First-principles data

## CsLiCd₂Bi₂ (No. 164), temperature: 300
scattering in proportion to the density of states in r²SCAN with spin-orbit coupling results
undoped Seebeck coefficient at 300 K (scattering rate proportional to the DOS): -110 uV/K